gold indium antimonide (Au4In3Sb3) (P3m1), neutral gold monovacancy (V_Au) (site 4 of 4), 30-atom host supercell by PBEsol -> electronic density of states near the Fermi level (within about 0.4 eV) 0.373 states/eV per atom
Ta3NbW4 (Pmmm), Sc substituting for Ta (site 1 of 2), 16.7% Sc by HSE06 -> electronic density of states near the Fermi level (within about 0.4 eV) 0.728 states/eV per atom
magnesium gold indium germanide (Mg3Au2InGe3) (Cm) by PBEsol -> electronic density of states near the Fermi level (within about 0.4 eV) 0.322 states/eV per atom
Y2ScZn (P4mm), neutral Sc vacancy, 32-atom cell by r²SCAN -> electronic density of states near the Fermi level (within about 0.4 eV) 1.198 states/eV per atom
Y2Pt3PdGa4 (C222) by r2SCAN+rVV10 -> electronic density of states near the Fermi level (within about 0.4 eV) 0.498 states/eV per atom
Mg-Zn-Ga compound Mg2Zn3Ga4 (Fmmm), substitutional copper on the gallium site (Cu_Ga), 1 out of 16 by r2SCAN+SOC -> electronic density of states near the Fermi level (within about 0.4 eV) 0.307 states/eV per atom
YScAgIn (F-43m), neutral In-on-Ag antisite, 32-atom cell by optB88-vdW -> electronic density of states near the Fermi level (within about 0.4 eV) 0.864 states/eV per atom
Sr-Zn-In compound SrZnIn3 (Fmm2) by r2SCAN+SOC -> electronic density of states near the Fermi level (within about 0.4 eV) 0.278 states/eV per atom
Sc4GaC2Sb (P-6m2), neutral antimony monovacancy (V_Sb), 32-atom host supercell by rev-vdW-DF2 -> electronic density of states near the Fermi level (within about 0.4 eV) 0.445 states/eV per atom
Y2Ir3Ga (P63/mmc) by PBEsol -> electronic density of states near the Fermi level (within about 0.4 eV) 0.630 states/eV per atom
Al4Zr2C5 (C2/m), Br substituting for C (next to 6 Zr), 1 in 15 by PBEsol (remark: doubtful: it relaxed to a cell whose proportions differ from the given one's by over 8%) -> electronic density of states near the Fermi level (within about 0.4 eV) 0.192 states/eV per atom
Au3CuIn (P21/c) by r2SCAN+SOC -> electronic density of states near the Fermi level (within about 0.4 eV) 0.271 states/eV per atom
Hf-Mn-Pt compound HfMn2Pt9 (P4/mmm), neutral platinum monovacancy (V_Pt) (site 2 of 4), 24-atom host supercell by r2SCAN+rVV10 -> electronic density of states near the Fermi level (within about 0.4 eV) 0.633 states/eV per atom, spin polarisation in the vicinity of the Fermi level 18.20 %, cell spin magnetic moment 17.43 μ_B, largest local magnetic moment (spin contribution) 4.229 μ_B
titanium manganese ruthenium silicide (TiMnRuSi) (F-43m), substitutional gallium on the silicon site (Ga_Si), 1 out of 8 by r²SCAN -> electronic density of states near the Fermi level (within about 0.4 eV) 0.601 states/eV per atom, spin polarisation in the vicinity of the Fermi level -73.72 %, cell spin magnetic moment 8.864 μ_B, largest local magnetic moment (spin contribution) 2.240 μ_B
vanadium molybdenum oxide (V3MoO6) (R3) by PBEsol -> electronic density of states near the Fermi level (within about 0.4 eV) 0.470 states/eV per atom, spin polarisation in the vicinity of the Fermi level 17.23 %, largest local magnetic moment (spin contribution) 1.046 μ_B
Ti4CuGaN2 (P-6m2), Au substituting for Cu, 1 in 4 by HSE06 -> electronic density of states near the Fermi level (within about 0.4 eV) 0.347 states/eV per atom
TiV2N (P4/nmm) by vdW-DF-cx -> electronic density of states near the Fermi level (within about 0.4 eV) 0.827 states/eV per atom
purple plague (AuAl2) by vdW-DF3-opt2 -> electronic density of states near the Fermi level (within about 0.4 eV) 0.300 states/eV per atom
Ti3VSi8 (C2), Bi substituting for Si (site 5 of 6), 1 in 24 by PBEsol -> electronic density of states near the Fermi level (within about 0.4 eV) 0.460 states/eV per atom
Pd3In (Pm-3m), Sn substituting for In, 1 in 8 by r²SCAN -> electronic density of states near the Fermi level (within about 0.4 eV) 0.682 states/eV per atom
TiNi5Si (P4/mmm), neutral Si-on-Ti antisite, 28-atom cell by PBEsol -> electronic density of states near the Fermi level (within about 0.4 eV) 0.299 states/eV per atom
Hf3TiC2N2 (P4/mmm), neutral C vacancy (next to 6 Hf), 32-atom cell by TM -> electronic density of states near the Fermi level (within about 0.4 eV) 0.327 states/eV per atom
Sc8Bi3AsTe4 (R-3m), neutral bismuth-on-tellurium antisite (Bi_Te) (site 2 of 2), 32-atom host supercell by r²SCAN -> electronic density of states near the Fermi level (within about 0.4 eV) 0.504 states/eV per atom
Ti-Al-Mo compound TiAlMo12 (P2/m) by PBEsol -> electronic density of states near the Fermi level (within about 0.4 eV) 0.618 states/eV per atom, mixing enthalpy with respect to R-3m TiMo6 and R-3m AlMo6 0.958 meV/atom
La2RhPt3Si4 (C222) by r²SCAN -> electronic density of states near the Fermi level (within about 0.4 eV) 0.493 states/eV per atom
hafnium nickel silicide (Hf3NiSi3) (C2/m), substitutional germanium on the silicon site (Ge_Si) (next to 7 Hf, 1 Ni and 1 Si), 1 out of 18 by HSE06 -> electronic density of states near the Fermi level (within about 0.4 eV) 0.320 states/eV per atom
T′-lanthanum cuprate, substitutional rhenium on the copper site (Re_Cu), 1 out of 5 by r²SCAN (remark: doubtful: the run may have ended in a false, metastable or unconverged electronic or spin state) -> electronic density of states near the Fermi level (within about 0.4 eV) 0.157 states/eV per atom, spin polarisation in the vicinity of the Fermi level 50.99 %
NiAs-type AlP (P63/mmc), Si substituting for P, 6.25% Si by optB86b-vdW -> electronic density of states near the Fermi level (within about 0.4 eV) 0.228 states/eV per atom
ruthenium silicide (Ru2Si) (Pnma) by r²SCAN -> electronic density of states near the Fermi level (within about 0.4 eV) 0.740 states/eV per atom
Nb2W2S5Se3 (Pm) by rev-vdW-DF2 -> electronic density of states near the Fermi level (within about 0.4 eV) 0.523 states/eV per atom
lutetium molybdenum oxide (LuMoO4) (C2/c) by PBEsol -> electronic density of states near the Fermi level (within about 0.4 eV) 0.316 states/eV per atom, spin polarisation in the vicinity of the Fermi level 68.07 %, largest local magnetic moment (spin contribution) 0.426 μ_B
Au-Zn-Sn compound Au3ZnSn3 (R-3) by r²SCAN -> electronic density of states near the Fermi level (within about 0.4 eV) 0.365 states/eV per atom